compound, case, functional, remark, result
"thermal ALD of Rh on Rh(211) from Rh(CH2CHCH2)(CO)2, then HCOOH", "doses: 10 Pa for 2 s then 100 Pa for 10 s, with 5 s purges", a mean-field microkinetic model on RPBE//rev-vdW-DF2 (worse than guessing on published processes), "this model missed its lab check; every site acts as a step edge in the model; the precursor already loosens a ligand as it lands; the model has no sink for the precursor's carbon, so any that stays limits growth; unlimited, CVD-like growth from an endless supply of gas, with solid C favoured", net per-cycle Rh growth at 400 °C 0.17 atoms/nm²
"thermal ALD of RhSi on Si-terminated MnP-type RhSi(011) (axes b < a < c) from Rh(Me-amd)(CO)2, then SiH4, then H2", "doses: 10 Pa for 2 s then 100 Pa for 10 s then 100 Pa for 10 s, with 5 s purges, Me-amd: N,N'-dimethylacetamidinate", a mean-field microkinetic model on rev-vdW-DF2 (worse than guessing on published processes), "this model missed its lab check; growth from the precursor alone may be false; the precursor already loosens a ligand as it lands; the model has no sink for the precursor's carbon, so any that stays limits growth; unlimited, CVD-like growth from an endless supply of gas, with solid C favoured", net per-cycle Rh growth at 200 °C 4.1 atoms/nm²; net per-cycle Si growth at 200 °C 5.4 atoms/nm²; net per-cycle Rh growth at 300 °C 380 atoms/nm²; net per-cycle Si growth at 300 °C 500 atoms/nm²; net per-cycle Rh growth at 400 °C 14000 atoms/nm²; net per-cycle Si growth at 400 °C 19000 atoms/nm²